CdBi2Te2Se2 (C2) was studied in HISS+SOC (remark: doubtful: the gap is so narrow that the bands may be crossed or inverted), where its computed electronic band gap equals 0.11 eV.